1. orthorhombic MgCd<sub>2</sub>HgSe<sub>4</sub> (Pmm2, orthorhombic): PET-OMAD-S+D3(BJ) (machine-learned potential) E<sub>form</sub> -0.56 eV/atom
2. orthorhombic In<sub>4</sub>AlSb<sub>5</sub> (Imm2, orthorhombic): DFT (LDA) (remark: doubtful: it includes the strain energy of another functional's geometry) E<sub>form</sub> -0.09 eV/atom
3. Rh2CuGa (Fm-3m): DFT-PBEsol E<sub>form</sub> -0.37 eV/atom
4. monoclinic Mg<sub>2</sub>Si<sub>2</sub>As<sub>3</sub>P (C2, monoclinic): DFT (LDA) (remark: doubtful: it includes the strain energy of another functional's geometry) E<sub>form</sub> -0.33 eV/atom